Compound & Symmetry & Functional & E$_f$ [eV per atom] \\
\hline
ISbYb$_2$ & R$\bar{3}$m, rhombohedral & r2SCAN+rVV10 & -1.37 \\
Br$_5$GeIn$_2$Li & Cmc2$_1$, orthorhombic & r2SCAN+rVV10 & -0.88 \\
AuCaMg & I4/mmm, tetragonal & DFT (r2SCAN) & -0.65 \\
Ag$_3$Cl$_8$Ru & R$\bar{3}$m, rhombohedral & r2SCAN+rVV10 & -0.71 \\
C$_4$H$_5$LiO$_6$ & P2$_1$, monoclinic & r2SCAN+rVV10 & -1.02 \\
LiMgNaSi & F$\bar{4}$3m, cubic & DFT (r2SCAN) & -0.14 \\
AlCo$_6$La$_{12}$ & Im$\bar{3}$, cubic & DFT (r2SCAN) & -0.04 \\
Ca$_2$HfN$_4$U & P2/m, monoclinic & DFT (r2SCAN) & -1.67 \\